First-principles data

We ran HISS on PtAu(10-10) (space group #194) (t_film = 12.1 Å) and found that its density of states within about 0.4 eV of the Fermi level is 0.448 states/eV per atom.